gaseous SiF4(thf), name: tetrafluoro(tetrahydrofuran)silicon; binary-encounter-Bethe (BEB) theory on Hartree-Fock orbitals with an ωB97M-V threshold (remark: not checked against measurements); total electron-impact ionization cross section at 12 eV 0.0861 Å²; total electron-impact ionization cross section at 15 eV 0.579 Å²; total electron-impact ionization cross section at 20 eV 2.68 Å²; total electron-impact ionization cross section at 30 eV 7.87 Å²; total electron-impact ionization cross section at 50 eV 13.4 Å²; total electron-impact ionization cross section at 70 eV 15.4 Å²